Formula; Space group; Case; Functional; Remark; Result
ordered Zn0.25Cd0.75O; Pmmm, orthorhombic; -; MACE-MPA-0 (machine-learned potential); -; average volume per atom 13 Å³/atom
Al4FeNi3; P4/mmm, tetragonal; under biaxial strain of -1.2% in the (100) plane; r²SCAN; -; average volume per atom 12 Å³/atom
BaFeP2Rh; I-4m2, tetragonal; [001] axis strained uniaxially by -0.5%; BLYP; -; calculated band gap 0.0 eV
CuGdOSe; P4/nmm, tetragonal; -; HSE06; -; magnetic moment 1.8 Bohr magnetons per atom
Ba2BiO6Sc; R-3, rhombohedral; under biaxial strain of -2% in the (0001) plane; HSE06; -; average volume per atom 14 Å³/atom
F6NiRh; R-3, rhombohedral; -; r²SCAN; -; average volume per atom 12 Å³/atom
anhydrite (CaO4S); Cmcm, orthorhombic; -; r²SCAN; -; calculated smallest valence-to-conduction band gap at the same k-point 7.421 eV
CdSe3TeZn3; Cm, monoclinic; [001] axis strained uniaxially by -1.5%; LDA; -; average volume per atom 24 Å³/atom
GaGeLa2Si2; P-6m2, hexagonal; in the La2GaAl2Ge lattice; r²SCAN; -; ρλ figure of merit for c-axis transport 20.25 10⁻¹⁶ Ω m²
Ir6WZr; P-6m2, hexagonal; in the TaWIr6 lattice; r²SCAN; -; room-temperature resistivity 10 μΩ-cm
As3Cd2NSn2; C2, monoclinic; -; SOGGA; -; bulk modulus B 67 GPa
CaBiS2Br; C2/m; +3% biaxial strain in the (010) plane; r²SCAN; -; calculated smallest valence-to-conduction band gap at the same k-point 2.516 eV
Hg2S2Te3Zn3; R3m, rhombohedral; -; Stillinger-Weber (force field); -; lowest Γ-point phonon frequency excluding acoustic modes (imaginary reported as negative) 28.80 cm⁻¹
CuIn3Lu; I4mm, tetragonal; -; MS-PBEl; -; density of states within about 0.2 eV of the Fermi energy 0.239 states/eV per atom
MoRhTa2; P4/mmm, tetragonal; -; PBEsol; -; "density of states within about 0.2 eV of the Fermi energy 0.682 states/eV per atom; mean Fermi speed 4.288 10⁵ m/s; Voigt–Reuss–Hill shear modulus 88.11 GPa; polycrystalline Young's modulus (Hill) 236.7 GPa; c11 374.9 GPa; c12 208.1 GPa"
Be2CdTe4Zn; Pm, monoclinic; -; r²SCAN; doubtful; harmonic average of the effective mass of holes over crystal directions 0.341 mₑ
In2NSb; R3m, rhombohedral; -; LDA; -; density of states within about 0.2 eV of the Fermi energy 0.413 states/eV per atom
AsCa2Ir3; R-3m, rhombohedral; -; r²SCAN; -; average volume per atom 18 Å³/atom
In2LuN5Sc2; Imm2, orthorhombic; -; PBEsol; -; average volume per atom 12 Å³/atom
CdZr2; I4/mmm, tetragonal; -; LDA; -; calculated band gap 0.0 eV
AgCu2GaS4; I-42m, tetragonal; -; PBEsol; -; "density of states within about 0.2 eV of the Fermi energy 0.660 states/eV per atom; Voigt–Reuss–Hill shear modulus 17.75 GPa; polycrystalline Young's modulus (Hill) 49.79 GPa; c11 97.33 GPa; c12 84.45 GPa; c13 76.24 GPa"
Fe4GeSi3Y2; Amm2, orthorhombic; (001) plane strained biaxially by +2.4%, remaining dimensions unchanged; HISS+SOC; -; density of states within about 0.2 eV of the Fermi energy 0.365 states/eV per atom
Br2Cd2Cl4CsK; I4/mmm, tetragonal; -; r²SCAN; -; average volume per atom 30 Å³/atom
Mo3NiRu2; P-6m2, hexagonal; -; SevenNet-0 (machine-learned potential); -; ΔEf 0.0 eV atom⁻¹